DFT results

Q: What does HSE06 give for the Hf_Zr–Cl_O pair in monoclinic ZrO₂ (charge 0, spin 1/2, on the O site with 3 Zr at a mean 2.09 Å, about C1 symmetry, nucleus: Zr with 6 O at 2.10 to 2.27 Å and 1 Cl at 2.44 Å, with the most spin) (remark: hardly checked against measurements for such a metal; the orbital term is left out, and may be large; the isotropic part lacks core polarization)?
A: The ⁹¹Zr anisotropic hyperfine coupling constant b (A∥ = a + 2b) is -10.6 MHz.

Q: What does HSE06 give for Ta_Hf in ordered Hf₀.₅Zr₀.₅O₂ [Pc] (polar orthorhombic phase, Hf and Zr in alternate (001) planes, charge -1, spin 1, about C1 symmetry, nucleus: Zr with 7 O at 2.05 to 2.33 Å, 3.36 Å from the atom with the most spin) (remark: hardly checked against measurements for such a metal; the isotropic part lacks core polarization)?
A: The ⁹¹Zr anisotropic hyperfine coupling constant b (A∥ = a + 2b) is -0.44 MHz.